[r2SCAN+rVV10] amorphous SiO2 with 4.1 OH/nm², reaction O-H* + SiH3(NSi2H6) → O-SiH3* + disilazane (first ligand exchange), 1.45 nm² cell (remark: one patch of a glass that a learned potential made): lower bound on the imaginary frequency of the transition state = 184 cm⁻¹